First-principles data

With HSE06, we obtain for Ga₂PAs (R3m) (R3m atomic arrangement with 12% mixed pairs) (remark: doubtful: it includes the strain energy of another functional's geometry) an energy relative to the R3m ordering with 25% unlike pairs of 0.048 meV per atom.